Calculated properties

hydroxylated monoclinic HfO2(-111), with 2.3 terminal OH and 2.3 bridging OH per nm², N atom (in C8H20N2OTa; bonded to C and Ta, and to Hf of the surface) of the adsorbed product of the step O-Ta(NtBu)(NEt2)2* + H2O → O-Ta(NtBu)(NEt2)(OH)* + HNEt2 (earlier: Ta(NtBu)(NEt2)3 binds at O-H and loses NEt2 as HNEt2), coverage 0.76 per nm²
functional: r2SCAN on r2SCAN+rVV10 geometries
remark: the product may have lower forms
N Bader charge (ground state): -1.38 e
final-state Bader charge of N, including the core-hole charge: -1.22 e
Bader electrons gained by the adsorbate upon core-hole creation (overestimates the charge transfer): 0.31